Simulation summary

ThTlTe2Br (P21/m)
functional: DFT-r2SCAN
cell parameter a: 9.592 angstrom
cell length b: 4.527 angstrom
unit cell dimension c: 9.638 angstrom
ρ: 6.344 g/cc
average nearest-neighbor distance: 3.059 angstrom
β angle of the conventional unit cell: 105.2 deg

ZnGa4Al5 (P2/m)
functional: HSEsol
computed band gap Eg: 0.00 eV